Within PBEsol+DMFT, MoRu$_{2}$Co (#187) is found to have a largest lasting moment of a d shell in the paramagnet of 0.781 μB, a largest instantaneous moment of a d shell of 1.761 μB and a mass enhancement of the quasiparticles of 1.725.